Simulation summary

crystal, symmetry, case, method, computed minimum direct band gap [eV], lab value
tetragonal barium metatitanate, P4mm, "under biaxial strain of +1.5% in the (100) plane, other dimensions fixed", GW (G₀W₀@PBE), 3.739, "unstrained BaTiO3 (P4mm): smallest direct gap 3.05 eV (298 K, optical absorption)"